Simulation summary

When an O atom (bonded to 3 Ru of the surface; one of 2 alike) of reacted RuO4 (split into O2Ru (on Ru) and 2 × O (on Ru)) on bare Ru(0001) (coverage 0.99 per nm²) is calculated with r2SCAN+rVV10 (remark: other products may be lower), the shortest O–Ru bond length to the surface is 1.96 Å, the distance from O to the farthest surface Ru atom bonded to it is 2.02 Å and the vertical position with respect to the top non-H surface atom prior to adsorption is 1.2 Å.